Calculated properties

According to HISS, the (010) surface of MgLa2IrO6 in P21/c (8.4 Å film) (remark: doubtful: this k-mesh is coarse for a metal) has an electron affinity χ of 3.56 eV.
According to PET-OMAD-S (machine-learned potential), Pt₈Ag in P3̄1m, No. 162 has a heat of formation of 0.02 eV per atom.
At the rVV10 level, P substituting for S (site 2 of 5) in Nb2W2S5Se3 in Pm (1 in 10) shows a mean density of states in a window of roughly ±0.4 eV centred on E_F of 0.553 states/eV per atom.
At the MACE-MPA-0 (machine-learned potential) level, Zr₄Mn in I4/m, No. 87 shows an incompressibility of 94 GPa.
According to r2SCAN meta-GGA, a (101) slab of Sc₅PtAu₄ in P4/mmm, No. 123 (13.2 Å thick film) has a specific surface energy of 1.50 J/m2.
According to HSE06 hybrid DFT, lithium at the nickel position in Ni₂In₃ in P3̄m1, No. 164 (1/12 substitution) has a ΔE_sub of 0.11 eV.
According to DFT-LDA, BiSbS2I2 in Pmn21 has an electron effective mass of 0.32 m₀.
At the HSE06 hybrid DFT level, gallium at the silicon position (site 5 of 5) in PtNi₃Si₅ in P3m1, No. 156 (1/20 substitution) shows a mean density of states in a window of roughly ±0.4 eV centred on E_F of 0.230 states/eV per atom.
At the DFT (PBEsol) level, a (100)-oriented slab of NbW₈ (about 10 Å thick, with tantalum in place of the outermost tungsten) (remark: doubtful) shows a mean density of states in a window of roughly ±0.2 eV centred on E_F of 0.775 states/eV per atom.
According to r2SCAN+SOC, PdPt₃Cu₄ in Im3̄m, No. 229 has an excess enthalpy over a mechanical mixture of Pm3̄m PdCu and Pm3̄m PtCu of -11.34 meV per atom.
According to r2SCAN meta-GGA, TiRu₄NiAl₂ in R3̄m, No. 166 has a cell parameter a of 4.219 Å and a unit cell dimension c of 20.60 Å.
According to DFT (PBEsol), tin at the indium position in Mg₂CuInSe₄ in Cm, No. 8 (1/6 substitution) (remark: doubtful) has a total spin moment per cell of 0.266 μB and a maximum local spin moment of 0.034 μB.
According to r2SCAN meta-GGA, the (100) surface of YRu2CP in Cmcm (3.7 Å film) has an E_vac − E_F of 4.17 eV.
According to HSE06 hybrid DFT, a neutral As-on-Rh antisite (12-fold site) in SrRh6GeAs3 in P-6m2 (33-atom cell) has a mean density of states in a window of roughly ±0.4 eV centred on E_F of 0.355 states/eV per atom.
At the HSE06 hybrid DFT level, a (101) slab of Sc₃RhNi₂ in P4/mmm, No. 123 (9.0 Å thick film) shows a calculated energy gap of 0.00 eV.
At the PBEsol+D3 level, antimony at the cadmium position in wurtz-stannite Cu₂CdSiS₄ (1/4 substitution) (remark: doubtful: it includes the strain energy of another functional's geometry) shows a ΔE_sub of 2.47 eV.
According to DFT (PBEsol), AlGa₃NPAs₂ in Cm, No. 8 has a Hill shear modulus of 51.84 GPa, a Young's modulus E in the Hill approximation of 131.0 GPa, an excess enthalpy over a mechanical mixture of I4̄2m Ga₄NPAs₂ and I4̄2m Al₄NPAs₂ of 0.064 meV per atom, a VRH Poisson's ratio of 0.263, a calculated Vickers hardness (empirical relation) of 7.828 GPa and a longitudinal sound velocity v_l (polycrystalline) of 5.791 km s⁻¹.
According to r2SCAN meta-GGA, a neutral Co vacancy (site 2 of 3) in Co6AlGe in P4/mmm (32-atom cell, from the pure elements) (remark: doubtful: it includes the strain energy of another functional's geometry) has an E_form of 1.79 eV.
At the r2SCAN meta-GGA level, neutral antisite silicon on the iron sublattice (site 3 of 6) in Fe₁₄CoSi in Cmmm, No. 65 (calculated in a cell of 32 atoms) shows a mean density of states in a window of roughly ±0.4 eV centred on E_F of 0.519 states/eV per atom, a spin polarization near E_F of -32.62 %, a total spin moment per cell of 73.03 μB and a maximum local spin moment of 2.793 μB.
At the r2SCAN meta-GGA level, a (112̄0) slab of LiZrSe₂ in P3̄m1, No. 164 (11.0 Å thick film) shows a calculated energy gap of 0.00 eV.
At the r2SCAN+D3(BJ) level, neutral antisite selenium on the sulfur sublattice (site 3 of 3) in TiPt₄S₃Se₇ in P3m1, No. 156 (supercell size: 45 atoms, reference: pure elements) shows an E_form of 0.05 eV.
At the r2SCAN meta-GGA level, neutral antisite lanthanum on the rhodium sublattice (site 2 of 3) in La₂Rh₄AgSb₃ in P4̄m2, No. 115 (calculated in a cell of 30 atoms) (remark: doubtful: the average over energy may be far from the value at the Fermi level itself, and can even change the other way) shows a mean density of states in a window of roughly ±0.4 eV centred on E_F of 0.518 states/eV per atom.
At the DFT (PBEsol) level, a (100) slab of MgHgTe₂ in Pmn2₁, No. 31 (11.5 Å thick film) shows an ionization potential of 5.31 eV.
At the WC level, SrAg4 in I4/mmm shows a mean density of states in a window of roughly ±0.4 eV centred on E_F of 0.347 states/eV per atom.